DFT results

## Cu (Fm-3m), Al-Ti pair (Al on Cu's site and Ti on Cu's site), 108-site supercell, 2.72 Å apart, on lattice sites 2.53 Å apart, sharing 4 host neighbours
r²SCAN results
relaxation volume change ΔV_rel on pairing: 0.6 Å3
maximum displacement d_max of the host atoms: 0.08 Å
q_Bader(Al): 1.58 e
nearest Al–Cu separation: 2.47 Å
Al off-site displacement: 0.10 Å
q_Bader(Ti): 1.34 e